Simulation summary

Ar diffusion along the coincidence interface of Rh(111) with Al-terminated α-Al₂O₃(0001), near-coincidence 3:1 cell, rotated through 30°, Al₂O₃ layer under -2.2% and -2.2% in-plane strain; r²SCAN (remark: this method missed its lab check; an idealized interface; the cell's two interfaces act on each other across the thin layer); E_m(Ar_Rh–V_Rh) along [1̄01] 2.37 eV; E_m(Ar_Rh–V_Rh) along [12̄1] 2.37 eV